We ran an index that was given by hand on bismuth oxysulphide (Pnnm, no. 58) (gap: HSE06, wavelength: 248, period: 100, width: 30, height: 150) (remark: with an index that was given by hand) and found that its wire-grid transmittance at 248 nm is 41 %, its film's refractive index n at 248 nm is 2.78 and its film's extinction coefficient k at 248 nm is 1.60.